Computed values

Ta2Mn4GeSi [P4/mmm], on the lattice of V2Mn4GeSi | PBEsol+SOC | near-Fermi-level density of states (DOS, window half-width ≈ 0.2 eV): 0.830 states/eV per atom
Ni3Al5 [C2/m], +3% biaxial strain in the (001) plane | r2SCAN | near-Fermi-level density of states (DOS, window half-width ≈ 0.2 eV): 0.306 states/eV per atom | E_strain: 13.02 meV/atom | average in-plane stress (tensile positive): 5.199 GPa
Mn₄CoPtNi₄ [P4/m, tetragonal] | AM05 (remark: not the ground state) | near-Fermi-level density of states (DOS, window half-width ≈ 0.2 eV): 1.048 states/eV per atom | spin polarization ratio near the Fermi energy: 33.06 % | largest on-site spin moment: 3.024 Bohr magnetons
Ti4B2SnPb [P2/m], on the lattice of Ti4C2SnPb | r2SCAN | near-Fermi-level density of states (DOS, window half-width ≈ 0.2 eV): 0.317 states/eV per atom
CrB-type MoB, +1.6% uniaxial strain along [010] | r2SCAN+D3(BJ)-ATM (remark: doubtful: the k-mesh, or the interpolation on it, may be too coarse) | near-Fermi-level density of states (DOS, window half-width ≈ 0.2 eV): 0.442 states/eV per atom | average electron speed at the Fermi level: 5.967 10⁵ m/s
Mn [P6₃/mmc, hexagonal], at 5 GPa | MS2 | near-Fermi-level density of states (DOS, window half-width ≈ 0.2 eV): 1.161 states/eV per atom
CoAl [P213] | WC (remark: doubtful: the average over energy may be far from the value at the Fermi level itself, and can even change the other way) | near-Fermi-level density of states (DOS, window half-width ≈ 0.2 eV): 0.806 states/eV per atom
AuPb [P6₃/mmc, hexagonal] | WC | near-Fermi-level density of states (DOS, window half-width ≈ 0.2 eV): 0.329 states/eV per atom | average electron speed at the Fermi level: 11.92 10⁵ m/s
ScSi₂ [P6/mmm, hexagonal] | WC | near-Fermi-level density of states (DOS, window half-width ≈ 0.2 eV): 0.606 states/eV per atom | average electron speed at the Fermi level: 6.081 10⁵ m/s
PdAu₅Ni₄ [Cmmm, orthorhombic] | r2SCAN | near-Fermi-level density of states (DOS, window half-width ≈ 0.2 eV): 0.952 states/eV per atom | spin polarization ratio near the Fermi energy: -66.57 % | Hill-averaged shear modulus GH: 31.47 GPa | E_Hill: 88.88 GPa | largest on-site spin moment: 0.711 Bohr magnetons | ν (Hill average): 0.412
Mo3GeSi5 [I4mm], -1% biaxial strain in the (110) plane | PBEsol | near-Fermi-level density of states (DOS, window half-width ≈ 0.2 eV): 0.087 states/eV per atom | E_strain: 4.766 meV/atom | average in-plane stress (tensile positive): -5.720 GPa
Fe₃N₂ [R3̄c, rhombohedral], spins parallel | PBEsol | near-Fermi-level density of states (DOS, window half-width ≈ 0.2 eV): 1.007 states/eV per atom | spin polarization ratio near the Fermi energy: -38.45 % | largest on-site spin moment: 0.429 Bohr magnetons